Calculated properties

1. Cl diffusion along the coincidence interface of Cu(111) with β-Si3N4(0001), 9:1 lattice match, 0° rotation, strains of -0.3% and -0.3% in Si3N4: DFT-PBEsol (remark: the same calculation in r2SCAN missed its lab check; an idealized interface; may depend on the cell's width) activation energy in the easiest direction minus the bulk value -0.05 eV, activation energy in the easiest direction minus the bulk value, plus the segregation energy -1.44 eV
2. Mn diffusion along the Σ13 (431)[-111] symmetric tilt grain boundary in fcc Cu: DFT-r2SCAN (remark: this method missed its lab check; may depend on the cell's width) activation energy in the easiest direction minus the bulk value -0.36 eV, activation energy in the easiest direction minus the bulk value, plus the segregation energy -0.79 eV